## zinc-blende CdS [F-43m]
hybrid DFT (HSE06) results
valence band complexity factor Nv*K* from HSE06: 2.2
smallest principal hole effective mass (HSE06): 0.97 m_e
largest principal hole effective mass (HSE06): 0.97 m_e
smallest HSE06-calculated vertical energy distance from the hole band to the next band near the VB edge: 0.00 eV
assured hole complexity factor calculated with the HSE06 hybrid functional: 2.2
assured HSE06 hole DOS effective mass: 1.62 m_e

## chalcopyrite magnesium germanium diarsenide
hybrid DFT (HSE06) results
valence band complexity factor Nv*K* from HSE06: 0.9
smallest principal hole effective mass (HSE06): 0.21 m_e
largest principal hole effective mass (HSE06): 0.48 m_e
smallest HSE06-calculated vertical energy distance from the hole band to the next band near the VB edge: 0.13 eV
assured hole complexity factor calculated with the HSE06 hybrid functional: 0.9
assured HSE06 hole DOS effective mass: 0.31 m_e

## Ca4N2S [Cmcm]
hybrid DFT (HSE06) results
valence band complexity factor Nv*K* from HSE06: 2.0
smallest principal hole effective mass (HSE06): 0.54 m_e
largest principal hole effective mass (HSE06): 5.54 m_e
smallest HSE06-calculated vertical energy distance from the hole band to the next band near the VB edge: 0.00 eV
assured hole complexity factor calculated with the HSE06 hybrid functional: 2.0
assured HSE06 hole DOS effective mass: 2.14 m_e

## Cd3Te2S [P3m1, no. 156]
hybrid DFT (HSE06) results
valence band complexity factor Nv*K* from HSE06: 1.8
smallest principal hole effective mass (HSE06): 0.21 m_e
largest principal hole effective mass (HSE06): 4.78 m_e
smallest HSE06-calculated vertical energy distance from the hole band to the next band near the VB edge: 0.33 eV
assured hole complexity factor calculated with the HSE06 hybrid functional: 1.8
assured HSE06 hole DOS effective mass: 0.46 m_e